Simulation summary

AlGaN₂(100)/Ru(10-11) interface
functional: r2SCAN+rVV10
remark: this method missed its lab check
total (electronic + ionic) dielectric constant of the film's bulk phase along the interface normal: 8.63
bulk electronic dielectric constant of the film material normal to the interface: 4.74

t-ZrO₂(001)/tetragonal MoO₂(001) interface
functional: r2SCAN+rVV10
remark: this method missed its lab check
total (electronic + ionic) dielectric constant of the film's bulk phase along the interface normal: 18.1
bulk electronic dielectric constant of the film material normal to the interface: 4.73

P3221 SiO2(10-10) on Im-3m W(110)
functional: r2SCAN+rVV10
remark: this method missed its lab check
total (electronic + ionic) dielectric constant of the film's bulk phase along the interface normal: 4.51
bulk electronic dielectric constant of the film material normal to the interface: 2.43

triclinic HfZrO₄(110)/Ti(10-10) interface, which rearranged
functional: r2SCAN+rVV10
remark: this method missed its lab check
total (electronic + ionic) dielectric constant of the film's bulk phase along the interface normal: 20.2
bulk electronic dielectric constant of the film material normal to the interface: 4.84

CaZrO₃(010)/NiSi₂(110) interface
functional: r2SCAN+rVV10
remark: this method missed its lab check
total (electronic + ionic) dielectric constant of the film's bulk phase along the interface normal: 49.4
bulk electronic dielectric constant of the film material normal to the interface: 4.23

rhombohedral Al₂O₃(0001)/Fe(111) interface
functional: r2SCAN+rVV10
remark: this method missed its lab check
total (electronic + ionic) dielectric constant of the film's bulk phase along the interface normal: 11.2
bulk electronic dielectric constant of the film material normal to the interface: 3.08

Ta₂O₅(100)/WS₂ monolayer interface
functional: r2SCAN+rVV10
remark: this method missed its lab check
total (electronic + ionic) dielectric constant of the film's bulk phase along the interface normal: 28.0
bulk electronic dielectric constant of the film material normal to the interface: 5.12

BeO(11-20)/body-centered cubic W(100) interface
functional: r2SCAN+rVV10
remark: this method missed its lab check
total (electronic + ionic) dielectric constant of the film's bulk phase along the interface normal: 6.71
bulk electronic dielectric constant of the film material normal to the interface: 2.95

trigonal La₂O₃(0001)/body-centered cubic W(111) interface
functional: r2SCAN+rVV10
remark: this method missed its lab check
total (electronic + ionic) dielectric constant of the film's bulk phase along the interface normal: 24.9
bulk electronic dielectric constant of the film material normal to the interface: 4.42

Ca(OH)₂(0001)/WS₂ monolayer interface
functional: r2SCAN+rVV10
remark: this method missed its lab check
total (electronic + ionic) dielectric constant of the film's bulk phase along the interface normal: 4.34
bulk electronic dielectric constant of the film material normal to the interface: 2.49

monoclinic Al₂O₃(100)/Nb(110) interface
functional: r2SCAN+rVV10
remark: this method missed its lab check
total (electronic + ionic) dielectric constant of the film's bulk phase along the interface normal: 8.03
bulk electronic dielectric constant of the film material normal to the interface: 3.01

t-ZrO₂(001)/Nb(100) interface
functional: r2SCAN+rVV10
remark: this method missed its lab check
total (electronic + ionic) dielectric constant of the film's bulk phase along the interface normal: 18.1
bulk electronic dielectric constant of the film material normal to the interface: 4.73

La₂Zr₂O₇(110)/RuAl(110) interface
functional: r2SCAN+rVV10
remark: this method missed its lab check
total (electronic + ionic) dielectric constant of the film's bulk phase along the interface normal: 28.1
bulk electronic dielectric constant of the film material normal to the interface: 4.48

P3221 SiO2(10-10) on Fm-3m Rh(111)
functional: r2SCAN+rVV10
remark: this method missed its lab check
total (electronic + ionic) dielectric constant of the film's bulk phase along the interface normal: 4.51
bulk electronic dielectric constant of the film material normal to the interface: 2.43

P42/mnm MgF2(100) on Im-3m W(110)
functional: r2SCAN+rVV10
remark: this method missed its lab check
total (electronic + ionic) dielectric constant of the film's bulk phase along the interface normal: 5.29
bulk electronic dielectric constant of the film material normal to the interface: 1.96

trigonal GeO₂(10-10)/Nb(110) interface
functional: r2SCAN+rVV10
remark: this method missed its lab check
total (electronic + ionic) dielectric constant of the film's bulk phase along the interface normal: 6.02
bulk electronic dielectric constant of the film material normal to the interface: 2.99